First-principles data

Q: What does DFT (PBE) give for HfTiV2O8 in Cmm2?
A: The density of states within about 0.4 eV of the Fermi energy is 0.358 states/eV per atom, the spin polarization P close to the Fermi level is 94.36 % and the largest single-site spin moment (m<sub>max</sub>) is 1.194 μ_B.

Task: estimate the MEAM (force field) result for bcc vanadium.
Answer: Hill-averaged shear modulus G<sub>H</sub> 52.25 GPa, E<sub>Hill</sub> 141.3 GPa, second-order elastic constant C<sub>11</sub> 233.0 GPa, second-order elastic constant C<sub>12</sub> 121.8 GPa and second-order elastic constant C<sub>44</sub> 50.11 GPa
When it is measured, the shear modulus is 46.7 GPa (A2), the Young's modulus is 127.6 GPa (isotropic), the C11 is 232 GPa (bcc), the C12 is 119 GPa (cubic, single crystal, 293 K) and the C44 is 43.1 GPa (bcc, single crystal).